Simulation summary

An Os_Ti center in rutile TiO2 (space group P4_2/mnm) (charge 0, spin 1, about D2h symmetry, nucleus: Os with 6 O at 1.95 to 2.01 Å, part of the defect and with the most spin) was studied in PBEsol on HSE06 geometries (remark: transition-metal guests' couplings missed their lab check; the orbital term is left out, and may be large; the isotropic part lacks core polarization), where its ¹⁸⁹Os anisotropic hyperfine parameter b (A∥ = a + 2b) equals 33.7 MHz.